Within r2SCAN, cubic SrPt4Sn intermetallic [F-43m] is found to have a Sr 4d partial density of states at the Fermi level per eV per Sr atom of 0.17, a Pt 5d partial density of states at the Fermi level per eV per Pt atom of 0.48, a Sn 5s partial density of states at the Fermi level per eV per Sn atom of 0.019 and a Sn 5p partial density of states at the Fermi level per eV per Sn atom of 0.68.
Within r2SCAN, FeNiB [Pnma] is found to have a Fe 3d partial density of states at the Fermi level per eV per Fe atom of 0.58, a Ni 3d partial density of states at the Fermi level per eV per Ni atom of 0.33 and a B 2p partial density of states at the Fermi level per eV per B atom of 0.15.